- orthorhombic WTiO4 (Cmmm): revPBE density of states within about 0.2 eV of the Fermi level 0.647 states/eV per atom
- orthorhombic HfTaGeO6 (Imm2), at p = 5 GPa: LAK density of states within about 0.2 eV of the Fermi level 0.093 states/eV per atom
- AuIn3 (P4/mmm): PBE density of states within about 0.2 eV of the Fermi level 0.418 states/eV per atom, mean Fermi velocity 9.702 10⁵ m/s, shear modulus (Hill average) 5.56 GPa, Young's modulus (Hill average) 15.89 GPa, elastic constant C11 48.52 GPa, elastic constant C12 35.87 GPa
- cubic Cu3Sn (Pm-3m), constrained to the Pt3Sn lattice: PBEsol+SOC density of states within about 0.2 eV of the Fermi level 0.324 states/eV per atom, mean Fermi velocity 10.18 10⁵ m/s
- PbHgSeTe (R3m), on the lattice of CdHgSeTe: LDA (remark: doubtful) density of states within about 0.2 eV of the Fermi level 0.027 states/eV per atom
- orthorhombic MgHfNb2 (Pmm2), at p = 8 GPa: revPBE density of states within about 0.2 eV of the Fermi level 1.065 states/eV per atom
- Cd4STe3 (Pm): PBE (remark: doubtful) density of states within about 0.2 eV of the Fermi level 0.021 states/eV per atom
- trigonal InAlCO (P3m1), -1.2% equibiaxial strain in (0001): WC (remark: doubtful: the average over energy may be far from the value at the Fermi level itself, and can even change the other way) density of states within about 0.2 eV of the Fermi level 0.142 states/eV per atom
- NiMo3 (P2/m): AM05 density of states within about 0.2 eV of the Fermi level 0.900 states/eV per atom, mean Fermi velocity 3.479 10⁵ m/s
- orthorhombic ZrWSi2 (Pmmm), at p = 3 GPa: PBE density of states within about 0.2 eV of the Fermi level 0.552 states/eV per atom, mean Fermi velocity 5.443 10⁵ m/s
- post-perovskite calcium iridate, -0.5% equibiaxial strain in (001): PBE (remark: doubtful) density of states within about 0.2 eV of the Fermi level 0.490 states/eV per atom
- Mo (Im-3m), at 3 GPa: PBEsol density of states within about 0.2 eV of the Fermi level 0.619 states/eV per atom, mean Fermi velocity 8.130 10⁵ m/s, melting point 2911 K [expt.: Mo (bcc, Im-3m) at ambient pressure: melting point = 2896 K]
- orthorhombic PdNiGeSi (Pmc21): PBE density of states within about 0.2 eV of the Fermi level 0.284 states/eV per atom
- tetragonal RuNiAl3 (I4mm), at p = 7.5 GPa: PW91 density of states within about 0.2 eV of the Fermi level 0.312 states/eV per atom
- MnFePt6 (P4/mmm): MS2 density of states within about 0.2 eV of the Fermi level 0.690 states/eV per atom, spin polarisation near the Fermi level 8.83 %, largest spin moment on one atom 3.955 μB
- tetragonal Ta4N5 (I4/m), -2% equibiaxial strain in (110): PBEsol density of states within about 0.2 eV of the Fermi level 0.170 states/eV per atom, energy relative to the unstrained cell 20.28 meV/atom, mean in-plane stress, positive in tension -14.92 GPa
- monoclinic Sb4As3I3 (C2/m), +1% equibiaxial strain in (001): PBE+D3(BJ) density of states within about 0.2 eV of the Fermi level 0.435 states/eV per atom, energy relative to the unstrained cell 0.897 meV/atom, mean in-plane stress, positive in tension 0.538 GPa
- orthorhombic CaTaNb2O6 (Amm2), constrained to the SrTaNb2O6 lattice: LDA density of states within about 0.2 eV of the Fermi level 0.301 states/eV per atom
- hexagonal BaSrV2O6 (P-6m2), constrained to the BaSrMn2O6 lattice: PBEsol density of states within about 0.2 eV of the Fermi level 0.471 states/eV per atom, spin polarisation near the Fermi level 80.58 %, largest spin moment on one atom 0.376 μB
- cubic TaMo (Pm-3m): MS2 density of states within about 0.2 eV of the Fermi level 0.590 states/eV per atom, mean Fermi velocity 7.961 10⁵ m/s, Drude plasma energy (mean over directions) 8.098 eV, resistivity times mean free path, ρλ (mean over directions) 6.736 10⁻¹⁶ Ω m²
- trigonal AgAuCuSn (P3m1), under biaxial strain of -3% in the (0001) plane, other dimensions fixed: LDA density of states within about 0.2 eV of the Fermi level 0.390 states/eV per atom, mean Fermi velocity 9.279 10⁵ m/s
- hexagonal FeTaS4 (P-6m2), +3% equibiaxial strain in (0001): WC density of states within about 0.2 eV of the Fermi level 0.683 states/eV per atom, spin polarisation near the Fermi level -20.04 %, largest spin moment on one atom 1.622 μB
- trigonal WReS3Se (P3m1): r2SCAN density of states within about 0.2 eV of the Fermi level 0.354 states/eV per atom, spin polarisation near the Fermi level 61.61 %, largest spin moment on one atom 0.687 μB
- HfTa2Mo2C5 (C2/m), +3% shear strain between [100] and [010]: PBE density of states within about 0.2 eV of the Fermi level 0.308 states/eV per atom, energy relative to the unstrained cell 7.653 meV/atom, shear stress 7.334 GPa